mBJ gives Pb2HfTiO6 (Amm2) a calculated band gap E_g of 3.17 eV. DFT-LDA gives WLi4O4 (I4/m, #87) a calculated band gap E_g of 0.00 eV.